Calculated properties

With r2SCAN ΔSCF on HSE06 geometries, we obtain for a Si atom (bonded to 2 O at 1.68 to 1.69 Å, 1 N at 1.71 Å and 1 Si at 2.36 Å; 1.4 Å from the defect's centre; 0.3 Å into the amorphous SiO2 from the interface) at an O vacancy (charge -2; 0.4 Å into the amorphous SiO2 from the interface) in a stack of SiO2 on Si3N4 (remark: atoms' shifts narrowly missed their lab check; one small model of the interface; the carrier is trapped on other atoms nearby; the frozen core made Si's shifts 12% too large in test molecules) a core-level Si 2p binding-energy shift (relative to the same atom without the defect) of -2.61 eV.

With B3LYP-D4/C-PCM, we obtain for the fourth transition state in the aqueous cleavage of the Si-O bond of SiF3-OGa(OH)2(H2O) (a cluster model of a silicate of Ga) by HF2⁻ (3 further explicit waters, etchant at 1 mol/L, associative path; at this point: 3 H transfers) a Si-O distance (bond to the leaving group) of 1.995 Å and a magnitude of the imaginary frequency of 450 cm-1.

Calculations on Ni(CO)2* → Ni(CO)* + CO* on Al-terminated Ni2Al3(10-11) with optB88-vdW//rev-vdW-DF2 (remark: the same calculation in rev-vdW-DF2 missed its lab check) yield an activation barrier from the adsorbed reactant of 0.81 eV.

Calculations on N trapped at a vacancy of Ta in hexagonal Al1 C1 Ta2 in P63/mmc, no. 194 (N coordination: 3 Al + 1 Ta, incl. E_f of the Ta vacancy, μ_N from N2(g), μ_Ta from elemental Ta) with r2SCAN+rVV10 on rescaled r2SCAN geometries (remark: not checked against measurements; a site further from the vacancy may bind it more) yield a solution energy (without zero-point energy) of 2.46 eV and a solution energy (with zero-point energy from r2SCAN) of 2.50 eV.

Calculations on a surface Ga atom (bonded to 3 N, and to Cl of the adsorbate; 1.6 Å below the adsorbate-free surface's top heavy atom) beside reacted HfCl4 (turned into Cl4FHf (with F from the slab, on F and Ga)) on GaN(10-10), with one F on each top Ga and one H on each top N (θ = 1.01 nm⁻²) with r2SCAN+rVV10 (remark: other products may be lower) yield a shortest bond length Ga-N of 1.93 Å, a longest bond length Ga-N of 1.94 Å and a bond length Ga-Cl (to the adsorbate) of 2.19 Å.

Calculations on single-atom Ta on H-saturated diamond(111) (one H per top-layer C) with r2SCAN+rVV10 (remark: this method missed its lab check on barriers) yield a hopping diffusion barrier in the easiest direction of 0.037 eV.

With DD-r2SCAN, we obtain for tin replacing aluminum in rhombohedral lanthanum aluminum oxide in R-3c, no. 167 (lowest-energy configuration for each charge state) (remark: rough, as the host's stress is far from linear; not checked against measurements) a pressure coefficient of the transition level's height above the valence band (+1/-1) of 30 meV/GPa and a pressure coefficient of the transition level's depth below the conduction band (+1/-1) of -39 meV/GPa.

With HSE06 + transition-state theory with r2SCAN prefactors, we obtain for interstitial hydrogen in amorphous indium gallium zinc oxide (In:Ga:Zn = 3:1:1) (S5 (168-atom structural model)) (remark: a learned potential made the glass; the activation energy is too high, to judge by measurements) a log10 of the diffusivity's Arrhenius prefactor in cm²/s (charge +1, 100 to 400 °C) of -1.1.

Calculations on the reaction NMe2* + H* → HNMe2 (ligand's removal by adsorbed hydrogen; following HNMe2 → NMe2* + H*) on bare Pt(111) (1.07 nm² cell) with r2SCAN+rVV10 (remark: its electronic state is in doubt) yield a H-N distance at the transition state (a bond that the reaction forms) of 1.86 Å, a H-Pt distance at the transition state (a bond that the reaction breaks, shortest of 3) of 1.59 Å, a H-Pt distance at the transition state (a bond that the reaction breaks, longest of 3) of 3.54 Å, a N-Pt distance at the transition state (a bond that the reaction breaks, shorter of two) of 2.02 Å, a N-Pt distance at the transition state (a bond that the reaction breaks, longer of two) of 3.71 Å and a lower bound on the transition state's imaginary frequency of 450 cm-1.

Calculations on gold replacing indium in bixbyite indium sesquioxide (charge +1, spin 1/2, on the In site with 6 O at a mean 2.18 Å, about Ci symmetry, nucleus: O with 1 Au at 2.03 Å and 3 In at 2.22 to 2.27 Å, 2.03 Å from the atom with the most spin, mean of 4 alike) with r2SCAN on HSE06 geometries (remark: this charge is never the stable one; in a test radical the isotropic part was over 25% off the all-electron value) yield an isotropic ¹⁷O hyperfine coupling a of -8.97 MHz and an axial ¹⁷O hyperfine coupling b (A∥ = a + 2b) of -4.54 MHz.

With r2SCAN ΔSCF on r2SCAN+rVV10 geometries, we obtain for a surface Ni atom (bonded to 5 Si, and to Zn of the adsorbate; 0.1 Å below the adsorbate-free surface's top heavy atom) beside intact adsorbed ZnEt2 on bare NiSi(010), in the setting Pnma, whose b is the shortest axis (coverage 0.44 per nm²) (remark: its lab check passed, but had no case like this; the thin slab distorts; the surface is metastable, as it has a lower form; at best metastable, as a reacted form is lower) a core-level Ni 2p3/2 binding-energy shift (relative to the substrate's own line) of -0.74 eV, an initial-state part of the Ni 2p3/2 shift (relative to the substrate's own line) of -0.68 eV and a final-state (screening) part of the Ni 2p3/2 shift (relative to the substrate's own line) of -0.06 eV.

Calculations on the reaction OH(surface) + 1/2 Br2(g) → Br(surface) + 1/2 O2(g) + 1/2 H2(g) on hydroxylated rutile SnO2(110) carrying 4.7 atop and 4.7 bridging OH per square nanometre, after 0.8 OH per square nanometre were swapped for Br (surface unit cell of 1.29 nm²) with rev-vdW-DF2//r2SCAN+rVV10 (remark: not checked against measurements; sensitive to the slab's thickness) yield a mean reaction energy (from zero up to this coverage) of 1.52 eV.

With rev-vdW-DF2//r2SCAN+rVV10, we obtain for the reaction O(g) → O(surface) on reconstructed C54 TiSi2(001) slab with 7.7 O per nm² adsorbed (surface unit cell of 1.57 nm²) (remark: not checked against measurements; a rebuilt layer, which a real surface needn't reach) a mean reaction energy (from zero up to this coverage) of -7.14 eV.

Calculations on an aluminum–nitrogen defect pair (Al_Hf–N_O) in orthorhombic HfO2 (hafnium dioxide) in Pca21, no. 29 (charge state +3, 3-fold coordinated O site, C1 symmetry) with HSE06 at r2SCAN's lattice yield a mean distance from N to 2 O neighbours (for the defect's N) of 1.331 Å and a mean distance from Al to 3 O neighbours (for the defect's Al) of 1.824 Å.

With ωB97X-D3(BJ), we obtain for the gas-phase ligand exchange Hf(N(CH3)2)3Cp + Al(CH3)3 → Hf(N(CH3)2)2(CH3)Cp + Al(N(CH3)2)(CH3)2 a reaction entropy at 298 K and 1 bar of -2.3 J/(mol K) and a zero-point contribution to the reaction enthalpy of 3.3 kJ/mol.

With r2SCAN with half a core hole, we obtain for an O atom (neighbours Ga at 1.86 Å (which has 4 O), Ga at 1.89 Å (4 O), Ga at 1.98 Å (4 O); 1.81 Å from the defect) at an O vacancy (charge +2; the missing O was bonded to 3 Ga; nearest metals Ga at 1.8 Å, Ga at 2.4 Å, Ga at 2.6 Å, Ga at 2.9 Å and Ga at 3.3 Å) in amorphous Ga-Zn oxide (Ga:Zn = 5:1) (1 eV broadening, energy scale calibrated to ZnO's measured peak) (remark: not checked against measurements; a learned potential made the glass; includes a lasting rearrangement of the glass) a peak cross-section of the O K-edge absorption (1st of 3 peaks) of 1.24 Mb, a peak cross-section of the O K-edge absorption (2nd of 3 peaks) of 0.97 Mb and a peak cross-section of the O K-edge absorption (3rd of 3 peaks) of 0.51 Mb.

Calculations on an In atom (with a share of the trapped electrons; neighbours O at 2.05, 2.15, 2.39 and 2.60 Å; nearest metal Zn at 2.55 Å; 3.89 Å from the defect) at an O vacancy holding one H (charge -1; as H on metal; the missing O was bonded to 3 In and 1 Zn; nearest metals In at 2.0 Å, Zn at 2.4 Å, In at 2.4 Å, In at 2.5 Å and Zn at 2.9 Å) in amorphous In-Ga-Zn oxide (In:Ga:Zn = 2:1:3) with HSE06 on r2SCAN geometries (remark: such values missed their lab check, which had only other elements; a learned potential made the glass; metals trap two of the electrons, and in HSE06 such forms are almost never as stable as charge +1; includes a lasting rearrangement of the glass; the sign means little, as η is near 1) yield a quadrupole coupling C_Q of ¹¹⁵In of -447 MHz and a field-gradient asymmetry η of 0.94.

With rev-vdW-DF2, we obtain for a 5-atom W cluster on α-cristobalite SiO2(101) with 2.4 OSiMe3 and 2.4 OH per nm² (lowest form found, unreacted with the surface) (remark: the same calculation in r2SCAN+rVV10 missed its lab check; may include a change of the surface itself; an atom lies within the surface; rests on an intact structure that is metastable against reacting with the surface; a lower structure may have been missed) a binding energy per atom against isolated adatoms (positive if bound) of 4.48 eV, an energy to detach one atom as an isolated adatom of 6.17 eV, an energy per atom relative to the bulk metal of 3.77 eV, a binding energy per atom against free atoms (positive if bound) of 4.97 eV and an energy to split into adsorbed clusters of 3 and 2 atoms of 6.29 eV.

With DD-PBE0 on HSE06 geometries, we obtain for N on O's site next to N on O's site in rutile GeO2 in P42/mnm (charge -1, spin 1/2, about C1 symmetry, nucleus: O with 3 Ge at 1.85 to 1.91 Å, 2.71 Å from the atom with the most spin) an isotropic ¹⁷O hyperfine coupling a of -3.28 MHz, an axial ¹⁷O hyperfine coupling b (A∥ = a + 2b) of -2.53 MHz, a quadrupole coupling eQVzz/h of ¹⁷O of 7.54 MHz and a net spin on the atom (in its Voronoi cell) of 0.012 electrons.

With DD-r2SCAN, we obtain for Sb on Si's site next to Te on Si's site in diamond cubic Si in Fd-3m (net spin 1 μB at charge +2 and 0 μB at charge +1) (remark: it has rearranged away from the named sites; the pair isn't bound at some charges) a mass-weighted displacement ΔQ between the charge states (+2/+1) of 12.21 amu^½ Å and a largest displacement of an atom between the charge states (+2/+1) of 0.85 Å.

With TASK, we obtain for O_i point defect near the interface of a-HfO2 on a-InGa3Zn2O8 (1.0 Å from interface 2 inside amorphous InGa3Zn2O8, coordinated by 1 Hf + 1 In + 2 O in the +2 charge state and by 2 Hf + 1 In in the -2 state) (remark: one site in one model; shallow levels aren't counted; the defect moves or rebonds away from this site) a stable charge with the Fermi level at the VBM of amorphous InGa3Zn2O8 of 1 e and a stable charge with the Fermi level at the CBM of amorphous InGa3Zn2O8 of -2 e.

Calculations on an O atom (bonded to 3 In; to 2 In and 1 Ga without the defect; 1.81 Å from the defect) at interstitial H (charge -1; as a hydroxyl; nearest metals In at 2.4 Å, In at 2.5 Å, In at 2.5 Å, In at 2.6 Å and Ga at 3.0 Å) in amorphous oxide of In and Ga in the atomic ratio 2:1 with LAK on r2SCAN geometries (remark: such values missed their lab check; a learned potential made the glass; metals trap two of the electrons, and in HSE06 such forms are almost never as stable as charge +1; includes a lasting rearrangement of the glass) yield a quadrupole coupling C_Q of ¹⁷O of 4.59 MHz.

With HSE06 hybrid DFT, we obtain for B on Ga's site next to Ga on As's site in zinc-blende GaAs in F-43m (in its lowest form at each charge) a relaxation volume (charge +1, Fermi level at the valence band top) of -10.3 Å³, a relaxation volume (charge +1, Fermi level at the conduction band bottom) of 8.5 Å³, a slope of the formation energy with tensile biaxial strain in the (001) plane (charge +1, Fermi level at the valence band top, minimum over orientations) of 45 meV/%, a slope of the formation energy with tensile biaxial strain in the (001) plane (charge +1, Fermi level at the valence band top, maximum over orientations) of 57 meV/%, a slope of the formation energy with tensile strain under uniaxial stress along [110] (charge +1, Fermi level at the valence band top, minimum over orientations) of -7 meV/% and a slope of the formation energy with tensile strain under uniaxial stress along [110] (charge +1, Fermi level at the valence band top, maximum over orientations) of 59 meV/%.

With PBEsol ΔSCF on r2SCAN geometries, we obtain for a fluorine–germanium defect pair (F_O–Ge_La) in hexagonal lanthanum(III) oxide (charge +2, on the O site with 6 La at 2.73 Å, atom: O with 1 Ge at 1.78 Å and 3 La at 2.59 to 2.87 Å, 1.8 Å from the defect) (remark: such values missed their lab check) a core-level O 1s binding-energy shift (relative to the same site in the perfect crystal) of 1.28 eV and a core-level O 1s binding-energy shift (relative to the mean over O's sites in the perfect crystal) of 1.41 eV.

Calculations on a Zn atom (neighbours O at 1.95, 1.96 and 1.97 Å; nearest metal Ga at 2.68 Å; 4.86 Å from the defect) at an O vacancy holding one H (charge 0; as H on metal; the missing O was bonded to 1 Ga and 2 Zn; nearest metals Zn at 1.8 Å, Zn at 2.1 Å, Zn at 2.7 Å, Ga at 2.7 Å and Zn at 2.8 Å) in amorphous Ga-Zn oxide (Ga:Zn = 1:5) with HSE06 on r2SCAN geometries (remark: not checked against measurements; a learned potential made the glass; the isotropic part lacks core polarization; this form is never the stable one in HSE06) yield an isotropic ⁶⁷Zn hyperfine coupling of 269 MHz, a principal ⁶⁷Zn hyperfine value (smallest in size) of 258 MHz, a principal ⁶⁷Zn hyperfine value (middle in size) of 259 MHz and a principal ⁶⁷Zn hyperfine value (largest in size) of 290 MHz.

Calculations on HF-induced cleavage of the Si-C bond of SiF3-CH2Cl in water (cluster model of an as-deposited or plasma-treated low-k film) (with 3 extra explicit water molecules and 1 M etchant, via an associative route) with ωB97M-V/C-PCM//B3LYP-D4 (remark: this method missed its lab check) yield a Gibbs energy barrier at 25 °C (largest rise from the reactants or any minimum reached first) of 137.3 kJ/mol and a log10 of the Eyring rate per bond in s⁻¹ (25 °C, 1 mol/L of etchant) of -11.3.

Calculations on the aqueous cleavage of the Si-C bond of SiF3-CH2Cl (a cluster model of a low-k film, as made or after a plasma) by acid hydrolysis with H3O⁺ (3 further explicit waters, etchant at 1 mol/L, associative path) with DLPNO-CCSD(T)/CBS//B3LYP-D4 plus ωB97M-V/SMD solvation (remark: this method missed its lab check; the change with temperature is unreliable; probably too high, as the hydronium must stay beside the bond) yield a log10 of the Eyring rate per bond in s⁻¹ (80 °C, 1 mol/L of etchant) of -17.6 and a log10 of the Eyring rate per bond in s⁻¹ (160 °C, 1 mol/L of etchant) of -14.0.

Calculations on an O atom (of a hydroxyl; neighbours Ga at 1.96 Å (which has 5 O), Ga at 1.99 Å (5 O); H at 0.988 Å; 0.99 Å from the defect) at interstitial H (charge -1; as a hydroxyl; nearest metals Ga at 2.4 Å, Ga at 2.6 Å, Ga at 2.6 Å, Ga at 2.7 Å and Ga at 2.8 Å) in Ga2O3 with an amorphous structure with HSE06 ΔSCF on r2SCAN geometries (remark: a learned potential made the glass; metals trap two of the electrons; includes a lasting rearrangement of the glass; without the cell's charged background, about 0.2 eV higher per unit of positive charge) yield a core-level O 1s binding-energy shift (relative to its element's mean in the defect-free film) of 0.08 eV.

With r2SCAN+rVV10, we obtain for a freestanding rutile-type TiO2 (P42/mnm) nanosheet with (110) faces and a thickness of 6 cation layers (2×1 cell, bare, 1 Be on Ti sites and 1 O vacancy per 38 Å² cell, dopants in the middle layers) (remark: not checked against measurements) a mean change on doping in the bond vectors of cation layer 1 (counted from the surface, mean of both faces) of 0.01 Å, a mean change on doping in the bond vectors of cation layer 2 (counted from the surface, mean of both faces) of 0.03 Å and a mean change on doping in the bond vectors of cation layer 3 (counted from the surface, mean of both faces) of 0.35 Å.

Calculations on Mg/Rh(111) (single adatom) with GGA-PBEsol yield a distance to the nearest Rh atom (at its lowest site) of 2.58 Å, a height above the clean surface's outermost atom (at its lowest site) of 2.04 Å, a Bader charge (at its lowest site) of 1.24 e, a magnitude of its Hirshfeld spin moment (at its lowest site) of 0.00 μB and an energy in the hcp hollow less that in the fcc hollow of -0.029 eV.

With ωB97M-V/SMD//B3LYP-D4, we obtain for the aqueous-phase hydrolysis of the Ge-O linkage by water in the Ge(OH)3-OGe(OH)3 cluster representing GeO2 (in neat water with 6 additional explicit waters, associative route) (remark: this method missed its lab check) a Gibbs energy of the product complex relative to the separated reactants (25 °C) of 10.4 kJ/mol.

Calculations on an In atom (bonded to 6 O; 3.68 Å from the defect) at an O vacancy holding two H (charge 0; as two H on metals; the missing O was bonded to 2 In and 2 Zn; nearest metals Zn at 2.0 Å, In at 2.1 Å, Zn at 2.5 Å, In at 2.7 Å and In at 3.4 Å) in amorphous oxide of In and Zn in the atomic ratio 1:1 with r2SCAN meta-GGA (remark: such values missed their lab check, which had only other elements; a learned potential made the glass; the structure isn't a minimum in HSE06; the sign means little, as η is near 1) yield a quadrupole coupling C_Q of ¹¹⁵In of 37 MHz and a field-gradient asymmetry η of 0.98.